Calculated properties

DFT (r2SCAN) predicts that Ru₃NiZr₄ (space group Im3̄m) has a net magnetic moment μ of 0.0 μB/atom.
r²SCAN+U gives Ti₇Fe₁₃O₃₀ (space group P1) a net magnetic moment μ of 0.1 μB/atom.
DFT (r2SCAN) gives Zn₂Fe₆C (space group P4/mmm) a net magnetic moment μ of 1.6 μB/atom.
r²SCANh predicts that B20 RuGe (space group P213) has a net magnetic moment μ of 0.0 μB/atom.
r²SCAN+U+rVV10 predicts that Cr₃AgO₈ (space group C2/m) has a net magnetic moment μ of 0.0 μB/atom.
r²SCAN+rVV10 gives Th4AlGe (space group I422) a net magnetic moment μ of 0.0 μB/atom.
DFT (r2SCAN) gives GePN₃ (space group Cc) a net magnetic moment μ of 0.0 μB/atom.
r²SCAN+rVV10 gives ZnSr₂Li₂ (space group C2/c) a net magnetic moment μ of 0.0 μB/atom.
DFT (r2SCAN) gives Al₄Ba (space group I4/mmm) a net magnetic moment μ of 0.0 μB/atom.
DFT (r2SCAN) gives In₃Tl (space group Pm3̄m) a net magnetic moment μ of 0.0 μB/atom.
vdW-DF3-opt2 predicts that Ta₂KTe₄ (space group C2/m) has a net magnetic moment μ of 0.0 μB/atom.
DFT (r2SCAN) gives PdMgTe (space group F4̄3m) a net magnetic moment μ of 0.0 μB/atom.
DFT (r2SCAN) predicts that ScCuBaS₃ (space group Cmcm) has a net magnetic moment μ of 0.0 μB/atom.
optB86b-vdW predicts that AlScCO (space group P6₃mc) has a net magnetic moment μ of 0.0 μB/atom.
r²SCAN+rVV10 predicts that InNaTe₂ (space group I4/mcm) has a net magnetic moment μ of 0.0 μB/atom.
r²SCAN+rVV10 gives Hg₃Ca (space group P6₃/mmc) a net magnetic moment μ of 0.0 μB/atom.
r²SCAN+rVV10 gives Rb3Ag3P2 (space group R-3m) a net magnetic moment μ of 0.0 μB/atom.
rev-vdW-DF2 predicts that HfSBr (space group Pmmn) has a net magnetic moment μ of 0.0 μB/atom.
hybrid DFT (HSE06) predicts that Tb₂CTe (space group P6₃/mmc) (remark: 4f moments left out) has a net magnetic moment μ of 0.0 μB/atom.
hybrid DFT (HSE06) gives Ti₄CaSr₃O₁₂ (space group Im3̄m) a net magnetic moment μ of 0.0 μB/atom.
DFT (r2SCAN) predicts that SmZnAsO (space group P4/nmm) (remark: 4f moments left out) has a net magnetic moment μ of 0.0 μB/atom.
r²SCAN+U predicts that Mg₃V₄P₆O₂₄ (space group P1̄) has a net magnetic moment μ of 0.0 μB/atom.
r²SCAN+rVV10 predicts that Y3CuSnSe7 (space group P63) has a net magnetic moment μ of 0.0 μB/atom.
r²SCAN+rVV10 predicts that Li4SnSe4 (space group Pnma) has a net magnetic moment μ of 0.0 μB/atom.
hybrid DFT (HSE06) predicts that CaMg3GeN4 (space group I41/a) has a net magnetic moment μ of 0.0 μB/atom.
r²SCAN+rVV10 gives Ga₅As₃Se₃ (space group Cm) a net magnetic moment μ of 0.0 μB/atom.
DFT (r2SCAN) predicts that Pd₄CaTe₂ (space group P4₂/mnm) has a net magnetic moment μ of 0.0 μB/atom.
DFT (r2SCAN) predicts that Zr3NbC (space group C2/m) has a net magnetic moment μ of 0.0 μB/atom.
DFT (r2SCAN) predicts that Y2ScN3 (space group C2/m) has a net magnetic moment μ of 0.0 μB/atom.
DFT (r2SCAN) gives ZrSc₂Te₄ (space group C2/m) a net magnetic moment μ of 0.0 μB/atom.
DFT (r2SCAN) gives Al₃Ti₂Hf₃ (space group R3̄m) a net magnetic moment μ of 0.0 μB/atom.
DFT (r2SCAN) predicts that Hf6Fe16Si7 (space group Fm-3m) has a net magnetic moment μ of 0.0 μB/atom.